Computed values

The (10-10) face of RuB in P6₃/mmc, No. 194 (slab thickness = 7.4 Å) was studied in r2SCAN+SOC (remark: doubtful: it includes the strain energy of another functional's geometry), where its surface energy equals 2.25 J/m2.